The (100) surface of Sr2RuO5 in Pnma (ending in 2 O over Sr (out of SrRu), O, Ru (out of SrRu) and SrO, from the bulk band edges) was studied in r²SCAN, where its electron affinity equals 4.3 eV.
Within r²SCAN, the monoclinic Mg₂Ge₂As₃P(1 1 0) surface in #5 (terminated by a half layer of As, with Mg beneath, from the bulk band edges) is found to have an electron affinity of 3.4 eV.
Within HSE06, the cubic germanium(IV) nitride(1 1 0) surface in #220 (terminated by a half layer of Ge, with Ge and N beneath, from the bulk band edges) is found to have an electron affinity of 3.4 eV.
Within r²SCAN, the (111) surface of Be3N2 in Ia-3 (ending in 3 Be over 3 Be and 6 Be, from the bulk band edges) is found to have an electron affinity of 0.7 eV.
the orthorhombic Cs₂Bi₂MnS₅(1 0 0) surface in #62 (Cs-terminated, with Cs and S beneath, from the bulk band edges) was studied in HSE06, where its electron affinity equals 0.5 eV.
the monoclinic MnNbO₄(0 0 1) surface in #12 (O-terminated, with O and MnO beneath, from the bulk band edges) was studied in r2SCAN+U, where its electron affinity equals 5.3 eV.
the monoclinic Zn₃Mn₃O₈(1 1 1̄) surface in #12 (Zn-terminated, with 2 O beneath, from the bulk band edges) was studied in HSE06, where its electron affinity equals 3.4 eV.
the CuAu-ordered In₀.₅Al₀.₅As(0 0 1) surface in #115 (terminated by a half layer of In, with As beneath, from the bulk band edges) was studied in HSE06, where its electron affinity equals 3.4 eV.
The (10-11) surface of Mg2CdO3 in P-3m1 (ending in half a plane of O over Cd, from the bulk band edges) was studied in r²SCAN, where its electron affinity equals 2.8 eV.
Within r2SCAN+rVV10, the (010) surface of Sr2Ca3Sb4 in P21/c (ending in Sr over Ca, from the bulk band edges) is found to have an electron affinity of 2.5 eV.
the rhombohedral SrZnCr₂O₈(112̄12) surface in #148 (terminated by 2 O (out of SrZnCr₂O₈), with SrZnCr₂O₆ (out of SrZnCr₂O₈) and SrZnCr₂O₈ beneath, from the bulk band edges) was studied in r²SCAN, where its electron affinity equals 5.3 eV.
the orthorhombic LaOS(1 1 0) surface in #64 (La-terminated, with S beneath, from the bulk band edges) was studied in HSE06, where its electron affinity equals 1.2 eV.
the triclinic BaP₈(0 1 0) surface in #2 (P-terminated, with BaP₂ beneath, from the bulk band edges) was studied in HSE06, where its electron affinity equals 3.3 eV.
Within HSE06, the orthorhombic CaLaFe₂O₆(1 0 0) surface in #31 (CaLaO₂-terminated, with 2 O beneath, from the bulk band edges) is found to have an electron affinity of 3.3 eV.
Within r²SCAN, the monoclinic Li₈Bi₂PdO₁₀(0 0 1) surface in #12 (Li-terminated, with O beneath, from the bulk band edges) is found to have an electron affinity of 4.0 eV.
Within r²SCAN, the (110) surface of Ag3PdF7 in Cm (ending in Ag over F, from the bulk band edges) is found to have an electron affinity of 6.4 eV.
the perovskite TlCrO₃(1 2 1) surface (O-terminated, with 2 O beneath, from the bulk band edges) was studied in HSE06, where its electron affinity equals 5.3 eV.
the double perovskite strontium magnesium tungstate(1 0 0) surface in #87 (O-terminated, with O beneath, from the bulk band edges) was studied in r²SCAN, where its electron affinity equals 3.1 eV.
Within r2SCAN+rVV10, the cubic Ca₆ZrSe₈(2 1 0) surface in #225 (Se-terminated, with 2 Ca (out of Ca₂ZrSe₂), Se, Ca₂Se₂ (out of Ca₄Se₂) and Se beneath, from the bulk band edges) is found to have an electron affinity of 3.1 eV.
Within HSE06, the (100) surface of MgGe2O5 in C2/c (ending in O over O and MgGe2O, from the bulk band edges) is found to have an electron affinity of 4.0 eV.
The (010) surface of CsKMo3O10 in P-1 (ending in K over O, from the bulk band edges) was studied in r²SCAN, where its electron affinity equals 2.2 eV.
Within HSE06, the monoclinic yttrium tantalate(0 1 0) surface in #14 (O-terminated, with O and YTa beneath, from the bulk band edges) is found to have an electron affinity of 4.0 eV.
Within HSE06, the trigonal barium zinc niobate(0001) surface in #164 (terminated by a half layer of Zn, with BaO₃ beneath, from the bulk band edges) is found to have an electron affinity of 0.9 eV.
the orthorhombic ErMn₂O₅(1 0 0) surface in #55 (O-terminated, with O and Er beneath, from the bulk band edges) was studied in r2SCAN+U (remark: 4f levels left out), where its electron affinity equals 4.2 eV.
Within HSE06, the orthorhombic Rb₂Zn₃S₄(0 1 0) surface in #72 (Zn-terminated, with 2 S beneath, from the bulk band edges) is found to have an electron affinity of 2.0 eV.
the monoclinic Cs(NH₃)OH(0 1 0) surface in #14 (H-terminated, with NH beneath, from the bulk band edges) was studied in r2SCAN+rVV10, where its electron affinity equals 0.0 eV.
the monoclinic silicon pyrophosphate(1 0 0) surface (terminated by 2 O, with O and O beneath, from the bulk band edges) was studied in HSE06, where its electron affinity equals 2.0 eV.
the orthorhombic ordered Ga₀.₂Al₀.₈P(0 1 0) surface in #44 (AlP-terminated, with AlP, AlP and AlP beneath, from the bulk band edges) was studied in r²SCAN, where its electron affinity equals 3.9 eV.
Within r²SCAN, the orthorhombic Y₃SbO₇(1 1 0) surface in #63 (terminated by a half layer of O, with 3 O beneath, from the bulk band edges) is found to have an electron affinity of 3.2 eV.
Within r²SCAN, the (121) surface of BeCdSn2P4 in I-4 (ending in half a plane of P over Sn, from the bulk band edges) is found to have an electron affinity of 4.1 eV.
the rhombohedral LiRhF₆(011̄2) surface in #148 (F-terminated, with 2 F beneath, from the bulk band edges) was studied in r²SCAN, where its electron affinity equals 8.3 eV.
Within HSE06, the cubic double perovskite barium zinc tungstate(1 1 0) surface (terminated by 2 O, with Ba₂ZnWO₂ beneath, from the bulk band edges) is found to have an electron affinity of 2.6 eV.